## CH3CH2I* → C2H5* + I* on Ir(111) precovered with 2.9 CH2CHCH2/nm², in-plane cell area 1.03 nm²
optB88-vdW//rev-vdW-DF2 results
remark: not checked against measurements
ΔE of reaction with adsorbates at infinite separation: -1.13 eV

## reaction CHCHCCHCH* + O* → CHCHCCHC* + OH* on the Rh(100) surface
rev-vdW-DF2 results
remark: not checked against measurements
ΔE of reaction with adsorbates at infinite separation: 0.35 eV

## the reaction RuF5* + AlH2* → RuF4* + AlH2F* on Al/Ru-terminated RuAl(110)
r2SCAN+rVV10//rev-vdW-DF2 results
remark: this method puts whole depositions too far uphill; the energy of spin polarization is rev-vdW-DF2's; the slab's lower magnetic state isn't used
ΔE of reaction with adsorbates at infinite separation: -2.66 eV

## the reaction Si(CH3)(CHCH2)* → SiCHCH2* + CH3* on Al/Cu-terminated θ-CuAl2(101)
RPBE//rev-vdW-DF2 results
remark: not checked against measurements; the surface itself rearranges
ΔE of reaction with adsorbates at infinite separation: 0.18 eV